Computed values

Ni substituting for one Si atom at a depth of 4.2 Å in Si-terminated TaSi2(10-12) | r2SCAN+rVV10 on rescaled rev-vdW-DF2 geometries (remark: the same calculation in rev-vdW-DF2 missed its lab check on pure metals) | substitutional formation energy referenced to ferromagnetic solid Ni and to solid Si 1.15 eV
Os + Pb system (two neutral atoms in free space), lowest-lying state found, taken as positive with the positive pole at Pb | scalar-relativistic r2SCAN | dipole moment with the atoms 0.45 Å apart 1.54 D | dipole moment with the atoms 0.5 Å apart -0.19 D | dipole moment with the atoms 0.6 Å apart 1.82 D | dipole moment with the atoms 0.7 Å apart 2.05 D | dipole moment with the atoms 0.8 Å apart 1.95 D | dipole moment with the atoms 0.9 Å apart 1.42 D
reaction Mo(N(CH3)2)4* → Mo(N(CH3)2)3* + N(CH3)2* on Mo(110) precovered with 11.4 O per nm², slab area 1.75 × 10⁻¹⁴ cm² per cell | harmonic transition-state theory on RPBE//rev-vdW-DF2 (remark: includes a transfer of charge that depends on the cell, and is probably overstated; an adsorbed state may be short-lived; it may split as it lands; the layer has a lower arrangement that the search missed; the saddle has no imaginary mode on a rigid slab; the layer rearranges into a higher form than its reference, and a lower one may exist; getting through the layer probably has a higher barrier; may be too fast, as any rise to the separated fragments isn't counted) | log10(k_1/s⁻¹), forward step, T = 200 °C -20.1 | log10(k_1/s⁻¹), forward step, T = 300 °C -15.3 | log10(k_1/s⁻¹), forward step, T = 400 °C -11.9
polar orthorhombic Hf0.5Zr0.5O2 (space group Pca2_1) with 6.25% of the cations replaced by Ca and 6.25% by W, zero stress, single Hf14Zr14Ca2W2O64 SQS, homogeneous polarization switching via Pbcm, O ions crossing the cation planes | DFT-LDA (remark: the same calculation in r2SCAN+rVV10 missed its lab check; real films switch at far lower fields) | theoretical intrinsic coercivity from the steepest slope of the polarization-reversal path, forward 17.4 MV/cm | intrinsic coercive field from the maximum slope of the switching path, backward 17.3 MV/cm